DFT results

## wurtzite HgTe
HSE12 results
calculated direct band gap: 0.182 eV
measured: HgTe (zincblende, F-43m): band gap = 0.0 eV (298 K, zero-gap, direct)

## GaMnNi6 in #123, uniaxially strained by -0.8% along [001]
PBEsol results
elastic strain energy: 0.322 meV per atom
uniaxial stress (tension positive): -1.140 GPa

## GaNi8 in #139
PET-OMat-S (machine-learned potential) results
elastic stiffness constant C44: 114.5 GPa
polycrystalline Poisson's ratio ν (Hill average): 0.318
longitudinal sound velocity v_l (polycrystalline): 5.789 km s⁻¹
transverse acoustic velocity v_T in polycrystalline form: 2.989 km s⁻¹
θ_D from the mean sound velocity: 447.5 K

## MoO6Sn2 in #136
HLE17 results
photon energy at which the absorption coefficient reaches 10 μm⁻¹: 2.975 eV
reflectance (589 nm): 16.26 %
optical constant n at 589 nm: 2.351
extinction coefficient κ (λ = 589 nm): 0.024
optical constant n at 193 nm: 2.113
extinction coefficient κ (λ = 193 nm): 0.949

## Cu2O2SSb2Se in #99
MACE-MPA-0+D3(BJ) (machine-learned potential) results
remark: without LO-TO splitting
ω_max(Γ): 375 cm⁻¹

## CCo2MgRh in #123
rSCAN results
remark: doubtful
cell volume per atom: 12 Å3/atom

## MgAg2SnSe4 in I-42m, -0.75% biaxial strain in the (110) plane
mBJ results
calculated band gap E_g: 1.0 eV

## Al3ReSi2Zr3 in #189
HSE06 results
cell volume per atom: 17 Å3/atom

## SrPbZn2O2S2 in P3m1
vdW-DF-cx results
calculated band gap E_g: 2.3 eV

## AgHfSi2 in #129
HSE06 results
density of states within about 0.2 eV of the Fermi energy: 0.375 states/eV per atom
Voigt–Reuss–Hill shear modulus: 76.04 GPa
polycrystalline Young's modulus (Hill): 190.7 GPa
elastic stiffness constant C11: 223.6 GPa
elastic stiffness constant C12: 116.2 GPa
elastic stiffness constant C13: 80.77 GPa

## Al3Cu2Lu in #191
rMS-RPBEl results
calculated band gap E_g: 0.0 eV

## Pb4S3Se3Sn2 in #8, (100) plane strained biaxially by -1.5%, remaining dimensions unchanged
HSE06 results
calculated band gap E_g: 0.4 eV

## CaW2O6 in P-31m
r2SCAN results
reflectance (589 nm): 7.056 %
optical constant n at 589 nm: 1.723
extinction coefficient κ (λ = 589 nm): 0.008
optical constant n at 193 nm: 1.689
extinction coefficient κ (λ = 193 nm): 0.704

## AsBiCd2Cs2 in #99
TM results
ΔE_f: -0.4 eV atom⁻¹

## AlAs3B2 in #186
sX-LDA results
photon energy at which the absorption coefficient reaches 10 μm⁻¹: 3.030 eV
reflectance (589 nm): 30.09 %
optical constant n at 589 nm: 3.429
extinction coefficient κ (λ = 589 nm): 0.060
optical constant n at 193 nm: 2.006
extinction coefficient κ (λ = 193 nm): 3.252

## B2GaN2Sb in #42
vdW-DF2 results
calculated band gap E_g: 0.0 eV